Calculated properties

InGaZnO4 quenched into the amorphous state at 3 K ps⁻¹, O atom (bonded to 1 In, 1 Ga and 1 Zn at 1.88 to 2.11 Å), defect-free, quenched sample 5 by r2SCAN with semicore states (remark: such values missed their lab check; a learned potential made the glass) -> ¹⁷O quadrupolar coupling constant C_Q 3.47 MHz
amorphous In-Zn-O with In:Zn = 1:2, O atom (bonded to 2 In and 1 Zn at 1.99 to 2.18 Å), defect-free, quenched sample 1 by r²SCAN (remark: such values missed their lab check; a learned potential made the glass) -> ¹⁷O quadrupolar coupling constant C_Q 3.81 MHz, EFG tensor asymmetry 0.08